Formula  Symmetry  System  Method  Remark  Result
Si0.5Ge0.5(100) with OH on the Si atom and H on the Ge atom of every dimer, alternating sides along the row  -  band of the bend of OH bonded to Si (mixed with the Si-O stretch of OH bonded to Si; motion of the slab's own bonds; 2 modes per cell) at the reacting site after the step O-H* + MoO2Cl2 → O-MoO2Cl* + HCl, computational cell 1.2 nm² in area  DFT-PBEsol  not checked against measurements; one random arrangement of the alloy; the product may have lower forms; rough, from few k-points  IR intensity per cell summed over both in-plane directions 210 km/mol
Sc-Al compound ScAl  No. 221  silicon at the scandium position, chemical potentials bounded by the elemental phases or spontaneous vacancy formation, competing compounds not considered  optB86b-vdW on r2SCAN geometries  not checked against measurements; may not be converged with the cell's size  Si impurity formation energy in the Sc-rich limit, referenced to bulk Si 1.40 eV; Si impurity formation energy in the Al-rich limit, referenced to bulk Si 0.45 eV
monoclinic hafnia  No. 14  strontium at the hafnium position paired with titanium at the hafnium position, charge -1, spin 1/2, about C1 symmetry, nucleus: Sr with 7 O at 2.27 to 2.55 Å, part of the defect, 4.45 Å from the atom with the most spin  hybrid DFT (HSE06)  this charge is never the stable one; the isotropic part lacks core polarization  strontium-87 Fermi-contact hyperfine coupling -7.85 MHz; b(⁸⁷Sr) (hyperfine convention A∥ = a + 2b) -2.12 MHz
the reaction Pt(acac)2(g) + 5 H2(g) → Pt(s) + 4 CO(g) + 6 CH4(g)  -  acac: acetylacetonate  ωB97M-V with measured sublimation enthalpies  this method missed its lab check  enthalpy of reaction at 298 K -3.22 eV